DFT results

Within r²SCAN, the (101) surface of TiMo2Fe2Ru4Zn2Sb (I4/mmm) is found to have a surface energy of 2.24 J/m^2.
Within GGA-PBEsol, a (10-11)-oriented hexagonal Mn3TiVZr surface (No. 186) (spin polarisation off) is found to have a surface energy of 2.99 J/m^2.
The (100) surface of LiPt2Al (P21) was studied in r²SCAN, where its surface energy equals 1.30 J/m^2.
Within r2SCAN+rVV10, a (02-21)-oriented rhombohedral Au2S4Sn3 surface (No. 166) (remark: perhaps lowered by a distortion) is found to have a surface energy of 0.22 J/m^2.
a (321)-oriented cubic Hf3P4 surface (No. 220) was studied in r²SCAN, where its surface energy equals 1.13 J/m^2.
Within r²SCAN, a (110)-oriented tetragonal Co4Ga8Rh surface (No. 123) is found to have a surface energy of 1.28 J/m^2.
a (102)-oriented tetragonal La2O2Zn surface (No. 139) was studied in r²SCAN, where its surface energy equals 0.54 J/m^2.
Within r²SCAN, a (100)-oriented monoclinic FMoO4Sc surface (No. 15) is found to have a surface energy of 0.58 J/m^2.
The (100) face of monoclinic barium titanium trisulfide (BaTiS3) (No. 9) was studied in r²SCAN, where its surface energy equals 0.42 J/m^2.
Within r²SCAN, the (11-22) surface of Mg8CuAs6 (P31m) is found to have a surface energy of 0.65 J/m^2.
Within r²SCAN, the (210) surface of Ba2SrWO6 (Fm-3m) is found to have a surface energy of 0.96 J/m^2.
Within r²SCAN, a (110)-oriented monoclinic AsCd3Cr8InS12Se3 surface (No. 6) (remark: may be polar) is found to have a surface energy of 0.73 J/m^2.
The (11-21) face of hexagonal dipalladium silicide (Pd2Si) (No. 189) was studied in r²SCAN, where its surface energy equals 1.46 J/m^2.
Within r²SCAN, a (001)-oriented orthorhombic N3TiV2 surface (No. 71) is found to have a surface energy of 1.37 J/m^2.
Within r²SCAN, a (001)-oriented tetragonal Fe2Pd3Sn4Ti4 surface (No. 137) is found to have a surface energy of 1.41 J/m^2.
Within r²SCAN, the (001) surface of MoFe3Al8 (P4/mmm) is found to have a surface energy of 1.38 J/m^2.